{"formula": "SnO", "sg": "Pmn21", "case": "neutral native oxygen interstitial, in-plane strain: +2.4% biaxial, plane: (010), cell size: 32 atoms, μ_Sn at the Sn-rich limit", "xc": "DFT-LDA", "remark": "doubtful: it includes the strain energy of another functional's geometry", "formation energy [eV]": 1.37}
{"formula": "ZrAs2", "sg": "Pnma", "case": "neutral vacancy on the arsenic sublattice (8-fold site), supercell size: 24 atoms, chemical potential limit: Zr-rich", "xc": "r2SCAN meta-GGA", "formation energy [eV]": -0.37}
{"formula": "LiTi3S6", "sg": "P-3m1", "case": "neutral antisite lithium on the sulfur sublattice (site 3 of 3), relative to the pure elements, supercell of 40 atoms", "xc": "PET-MAD-S 1.6 (machine-learned potential)", "remark": "doubtful: it includes the strain energy of another functional's geometry", "formation energy [eV]": 3.93}
{"formula": "YGe2InTe5", "sg": "P3m1", "case": "neutral Ge vacancy (site 1 of 2), 36-atom cell, from the pure elements", "xc": "r2SCAN meta-GGA", "remark": "doubtful: it includes the strain energy of another functional's geometry", "formation energy [eV]": 0.39}
{"formula": "ordered Hf0.5Zr0.5SeTe", "sg": "P3m1", "case": "neutral vacancy on the selenium sublattice (next to 3 Zr), relative to the pure elements, supercell of 24 atoms", "xc": "DFT (PBE)", "remark": "doubtful: it includes the strain energy of another functional's geometry", "formation energy [eV]": 3.38}
{"formula": "ordered In0.5Al0.5As0.5Sb0.5", "sg": "Pmm2", "case": "neutral vacancy on the aluminum sublattice, relative to the pure elements, supercell of 32 atoms", "xc": "MACE-MPA-0 (machine-learned potential)", "formation energy [eV]": 1.58}
{"formula": "Si-I", "case": "neutral native silicon interstitial, relative to the pure elements, supercell of 54 atoms", "xc": "MACE-MPA-0 (machine-learned potential)", "formation energy [eV]": 2.94}
{"formula": "ordered Ge0.25Si0.75O2", "sg": "C2/m", "case": "neutral vacancy on the silicon sublattice (site 1 of 2), relative to the pure elements, supercell of 36 atoms", "xc": "SCAN", "remark": "doubtful: it includes the strain energy of another functional's geometry", "formation energy [eV]": 15.37}
{"formula": "CuAu-ordered In0.5Ga0.5P", "sg": "P-4m2", "case": "neutral antisite phosphorus on the indium sublattice, relative to the pure elements, supercell of 32 atoms", "xc": "r2SCAN meta-GGA", "remark": "doubtful: it includes the strain energy of another functional's geometry", "formation energy [eV]": 2.76}
{"formula": "Co7Al9", "sg": "Pm-3m", "case": "neutral vacancy on the cobalt sublattice (site 2 of 3), supercell size: 32 atoms, chemical potential limit: Co-rich", "xc": "DFT (PBEsol)", "formation energy [eV]": 1.35}
{"formula": "ordered W0.25Mo0.75S1.5Se0.5", "sg": "P-6m2", "case": "neutral vacancy on the molybdenum sublattice (site 1 of 2), relative to the pure elements, supercell of 36 atoms", "xc": "MACE-MPA-0+D3(BJ) (machine-learned potential)", "formation energy [eV]": 5.27}
{"formula": "InBP2", "sg": "P3m1", "case": "neutral vacancy on the phosphorus sublattice (4-fold site), relative to the pure elements, supercell of 36 atoms", "xc": "r2SCAN+rVV10", "formation energy [eV]": -0.13}
{"formula": "zinc-blende GaAs", "case": "neutral vacancy on the arsenic sublattice, supercell size: 32 atoms, chemical potential limit: As-rich", "xc": "PET-OMat-S (machine-learned potential)", "formation energy [eV]": 3.00}
{"formula": "HfSiC2", "sg": "P3m1", "case": "neutral vacancy on the silicon sublattice (site 2 of 3), relative to the pure elements, supercell of 36 atoms", "xc": "PET-OMat-S (machine-learned potential)", "formation energy [eV]": 6.12}
{"formula": "ordered Cd0.5Zn0.5O", "sg": "P3m1", "case": "neutral native cadmium interstitial, relative to the pure elements, supercell of 36 atoms", "xc": "DFT-LDA", "remark": "doubtful: it includes the strain energy of another functional's geometry", "formation energy [eV]": 1.52}
{"formula": "Rb3As5O9", "sg": "P31m", "case": "neutral vacancy on the rubidium sublattice, relative to the pure elements, supercell of 34 atoms", "xc": "PBE+D4", "remark": "doubtful: it includes the strain energy of another functional's geometry", "formation energy [eV]": 4.27}
{"formula": "Mg2CdZnTe4", "sg": "P3m1", "case": "neutral Zn vacancy, 32-atom cell, from the pure elements", "xc": "MACE-MPA-0 (machine-learned potential)", "formation energy [eV]": 1.73}
{"formula": "ordered Mg0.25Cd0.5Zn0.25O", "sg": "Pm", "case": "neutral antisite magnesium on the zinc sublattice, relative to the pure elements, supercell of 32 atoms", "xc": "r2SCAN meta-GGA", "remark": "doubtful: it includes the strain energy of another functional's geometry", "formation energy [eV]": -2.55}
{"formula": "InAlSb2", "sg": "P3m1", "case": "neutral In interstitial, 36-atom cell, from the pure elements", "xc": "DFT (PBEsol)", "remark": "doubtful", "formation energy [eV]": 1.18}
{"formula": "2H-MoSSe", "sg": "P63mc", "case": "neutral vacancy on the selenium sublattice, relative to the pure elements, supercell of 24 atoms", "xc": "r2SCAN+rVV10", "remark": "doubtful: it includes the strain energy of another functional's geometry", "formation energy [eV]": 2.94}
{"formula": "BiSbS3", "sg": "P-1", "case": "neutral vacancy on the antimony sublattice, relative to the pure elements, supercell of 30 atoms", "xc": "DFT-LDA", "remark": "doubtful: it includes the strain energy of another functional's geometry", "formation energy [eV]": 3.01}
{"formula": "ordered In0.75Ga0.25Te0.5Se0.5", "sg": "P3m1", "case": "neutral antisite indium on the gallium sublattice, relative to the pure elements, supercell of 32 atoms", "xc": "r2SCAN+D3(BJ)", "remark": "doubtful: it includes the strain energy of another functional's geometry", "formation energy [eV]": 0.00}
{"formula": "GaAl2PAs2", "sg": "Pm", "case": "neutral hydrogen at an interstitial site, relative to the pure elements, supercell of 24 atoms", "xc": "vdW-DF", "remark": "doubtful: it includes the strain energy of another functional's geometry", "formation energy [eV]": 2.01}
{"formula": "WAs2", "sg": "C2/m", "case": "neutral vacancy on the tungsten sublattice, supercell size: 36 atoms, chemical potential limit: As-rich", "xc": "DFT (PBEsol)", "remark": "doubtful: it includes the strain energy of another functional's geometry", "formation energy [eV]": 0.70}
{"formula": "B20 RuSi", "case": "neutral fluorine at an interstitial site, supercell size: 32 atoms, chemical potential limit: Si-rich", "xc": "DFT-LDA", "remark": "doubtful: it includes the strain energy of another functional's geometry", "formation energy [eV]": 1.31}
{"formula": "TaMoN2", "sg": "Pmm2", "case": "neutral vacancy on the molybdenum sublattice, relative to the pure elements, supercell of 32 atoms", "xc": "revTPSS", "remark": "doubtful: it includes the strain energy of another functional's geometry", "formation energy [eV]": -0.07}
{"formula": "NbW3Se8", "sg": "Pmm2", "case": "neutral vacancy on the selenium sublattice (site 4 of 4), relative to the pure elements, supercell of 24 atoms", "xc": "r2SCAN+rVV10", "remark": "doubtful: it includes the strain energy of another functional's geometry", "formation energy [eV]": 2.54}
{"formula": "ordered Mg0.8Zn0.2O", "sg": "R-3m", "case": "neutral vacancy on the zinc sublattice, relative to the pure elements, supercell of 40 atoms", "xc": "DFT (PBE)", "formation energy [eV]": 5.17}
{"formula": "ordered Ga0.5Al0.5P", "sg": "R3m", "case": "neutral vacancy on the aluminum sublattice, relative to the pure elements, supercell of 28 atoms", "xc": "r2SCAN+rVV10", "formation energy [eV]": 3.44}
{"formula": "ordered Mg0.5Cd0.5Te", "sg": "R3m", "case": "neutral vacancy on the tellurium sublattice (next to 3 Cd and 1 Mg), relative to the pure elements, supercell of 28 atoms", "xc": "DFT (PBE)", "formation energy [eV]": 2.55}
{"formula": "tetragonal double perovskite Sr2GaSbO6", "case": "neutral vacancy on the oxygen sublattice (4-fold site), relative to the pure elements, supercell of 40 atoms", "xc": "r2SCAN meta-GGA", "formation energy [eV]": 3.93}
{"formula": "HfO2", "sg": "Pca21", "case": "neutral vacancy on the oxygen sublattice (3-fold site), supercell size: 24 atoms, chemical potential limit: O-rich", "xc": "r2SCAN+D3(BJ)-ATM", "remark": "doubtful: it includes the strain energy of another functional's geometry", "formation energy [eV]": 6.95}